Computed values

## MnVBr4 (space group P2/m)
r²SCAN+U+rVV10 results
electron effective mass parallel to the layers: 4.5 m0
n-type DOS effective mass: 8.4 m0
effective density of states in the conduction band at 300 K: 6.2e+20 cm⁻³
separation between the lowest conduction band and the next one of the same spin: 0.00 eV
effective mass (holes): 7.4 m0
hole mass m_h along the layers: 7.8 m0

## InVF3 (space group No. 12)
r²SCAN+U+rVV10 results
mean atoms-in-molecules (AIM) basin volume for In: 29.8 Å^3
mean atoms-in-molecules (AIM) basin volume for V: 9.9 Å^3
mean atoms-in-molecules (AIM) basin volume for F: 14.4 Å^3

## MnAl (space group No. 51)
r2SCAN results
log-log slope of magnetic moment versus volume: 0.99
bulk modulus B: 88.7 GPa

## Li8N2Se (space group No. 109)
r2SCAN results
m_e*: 0.37 m0

## InThNS2 (space group No. 129)
r²SCAN + SOC results
r2SCAN+SOC band gap: 0.60 eV

## Ba2CuSn3 (space group Fmmm)
r2SCAN results
wavelength of the dip in reflectivity: 460 nm
reflectivity at the dip: 41 %

## CrNbF6 (space group No. 139)
r²SCAN+U results
Nb quadrupolar coupling magnitude: 37.9 MHz
highest nuclear quadrupole resonance frequency of niobium: 6.31 MHz

## CsUPuO6 (space group Imma)
r²SCAN+U results
electron occupation of the 6d subshell per plutonium atom: 1.5
band center ε_6d − E_VBM of occupied Pu states: -3.38 eV
electron occupation of the 5f subshell per plutonium atom: 4.6
band center ε_5f − E_VBM of occupied Pu states: -1.82 eV
electron occupation of the 2p subshell per oxygen atom: 4.6
band center ε_2p − E_VBM of occupied O states: -2.43 eV

## ScMnPdPt (space group No. 216)
r2SCAN results
imaginary part of the dielectric constant due to interband transitions at 0.5 eV: 87
imaginary part of the dielectric constant due to interband transitions at 0.75 eV: 51
imaginary part of the dielectric constant due to interband transitions at 1 eV: 17
imaginary part of the dielectric constant due to interband transitions at 1.25 eV: 8.5
imaginary part of the dielectric constant due to interband transitions at 1.5 eV: 6.3
imaginary part of the dielectric constant due to interband transitions at 2 eV: 7.4

## Ca3WN3 (space group No. 176)
r2SCAN results
electron occupation of the 5d subshell per tungsten atom: 4.0
DOS-weighted average of E − E_F over occupied W 5d states: -4.61 eV
electron occupation of the 2p subshell per nitrogen atom: 4.4
DOS-weighted average of E − E_F over occupied N 2p states: -4.43 eV

## Rb2TmInI6 (space group R-3)
r²SCAN+rVV10 results
n-type DOS effective mass: 1.5 m0
effective density of states in the conduction band at 300 K: 4.5e+19 cm⁻³
energy of the next conduction band above the lowest one: 0.31 eV
effective mass (holes): 1.3 m0
hole DOS mass m_dh: 2.8 m0
valence-band effective DOS at 300 K: 1.2e+20 cm⁻³

## KSeO2F (space group No. 11)
r2SCAN results
mean atoms-in-molecules (AIM) basin volume for K: 20.3 Å^3
mean atoms-in-molecules (AIM) basin volume for Se: 15.5 Å^3
mean atoms-in-molecules (AIM) basin volume for O: 18.6 Å^3
mean atoms-in-molecules (AIM) basin volume for F: 16.5 Å^3

## Na2As3 (space group No. 69)
r2SCAN results
mean atomic volume: 24.6 Å³/atom

## BaCuO2 (space group No. 152)
HSE06 results
calculated energy gap: 1.68 eV

## La4CTe (space group C2/c)
r2SCAN results
μ_0M_s: 0.059 T
spin polarization at E_F: -21 %

## Ag2ZnF4 (space group Pbam)
r²SCAN shifted to the HSE06 gap results
static index of refraction (electronic only): 1.73
optical permittivity ε_opt: 2.99
refractive index at 589 nm: 1.76
birefringence Δn at long wavelengths: 0.027
Δn at 589 nm: 0.026
Abbe no.: 30